Calculations on a (010) surface slab of ordered W0.5Mo0.5 (~9 Å slab cut parallel to {110} of the cubic parent structure, with Ru occupying the outermost Mo sites) with GGA-PBE yield a mean density of states in a window of roughly ±0.2 eV centred on EF of 1.148 states/eV per atom. Calculations on a (11-20)-oriented surface of BeZrB (P-6m2) (5.1 Å thin film) with GGA-PBEsol yield a mean density of states in a window of roughly ±0.2 eV centred on EF of 0.514 states/eV per atom. With GGA-PBE, we obtain for the (001) surface of rock-salt YAs (Fm-3m) (5.8 Å film) (remark: doubtful) a mean density of states in a window of roughly ±0.2 eV centred on EF of 0.043 states/eV per atom. Calculations on a (110)-oriented surface of B2 PdAl (10.9 Å thin film) with r²SCAN yield a mean density of states in a window of roughly ±0.2 eV centred on EF of 0.345 states/eV per atom. Calculations on the (010) surface of ZrMo2N3 (Cmc21) (7.5 Å film) with GGA-PBEsol yield a mean density of states in a window of roughly ±0.2 eV centred on EF of 0.578 states/eV per atom. With PBE+SOC, we obtain for a (11-20)-oriented surface of Li2Pt (P6/mmm) (12.5 Å thin film) a mean density of states in a window of roughly ±0.2 eV centred on EF of 0.303 states/eV per atom. With GGA-PBE, we obtain for the (100) surface of CoAgSn2 (Pmn21) (3.9 Å film) a mean density of states in a window of roughly ±0.2 eV centred on EF of 0.757 states/eV per atom. With optB88-vdW, we obtain for a (100)-oriented surface of TiNbO4 (Cmmm) (13.4 Å thin film) a mean density of states in a window of roughly ±0.2 eV centred on EF of 0.490 states/eV per atom. Calculations on the (100) surface of LaCu2Ge2 (I4/mmm) (4.2 Å film) with GGA-PBE (remark: doubtful) yield a mean density of states in a window of roughly ±0.2 eV centred on EF of 0.334 states/eV per atom. With LDA, we obtain for Mo2Re (Fmmm) a mean density of states in a window of roughly ±0.2 eV centred on EF of 0.891 states/eV per atom and an average vF of 6.527 10⁵ m/s. With WC, we obtain for a (010)-oriented surface of TaW (Cmmm) (4.6 Å thin film) a mean density of states in a window of roughly ±0.2 eV centred on EF of 1.289 states/eV per atom. Calculations on a (10-10)-oriented surface of δ-AuSn (P63/mmc) (3.8 Å thin film) with GGA-PBEsol yield a mean density of states in a window of roughly ±0.2 eV centred on EF of 0.643 states/eV per atom. With GGA-PBEsol, we obtain for the (100) surface of PdNiGe2 (Pmn21) (3.5 Å film) a mean density of states in a window of roughly ±0.2 eV centred on EF of 0.656 states/eV per atom. With GGA-PBEsol, we obtain for a (001)-oriented surface of CoPd (C2/m) (8.7 Å thin film) a mean density of states in a window of roughly ±0.2 eV centred on EF of 1.292 states/eV per atom, a near-EF spin polarization of -77.53 % and a largest single-site spin moment (m_max) of 2.030 Bohr magnetons. Calculations on a (11-20) surface slab of ThHg2 (film thickness ~7 Å) with rev-vdW-DF2 yield a mean density of states in a window of roughly ±0.2 eV centred on EF of 1.000 states/eV per atom. With LDA, we obtain for β-tin a mean density of states in a window of roughly ±0.2 eV centred on EF of 0.507 states/eV per atom and an average vF of 12.30 10⁵ m/s.